DFT results

Calculations on the reaction Hf(NEtMe)4 → Hf(NEtMe)3* + NEtMe* (Hf(NEtMe)4 = tetrakis(ethylmethylamido)hafnium) at a full inhibitor layer of butanethiol (bound by BuSH → C4H9S* + ½ H2; 6.1 per nm²) on pristine W(110) (surface cell area 1.48 nm², p = 10 Pa) with transition-state theory on optB88-vdW//r2SCAN+rVV10 (remark: not checked against measurements; a surface atom is drawn up, over an unknown barrier; from a constrained structure, not a true saddle; with estimated vibrations) yield a common logarithm of the forward reaction rate coefficient (per second, from the adsorbed state) at 250 °C of -90.7.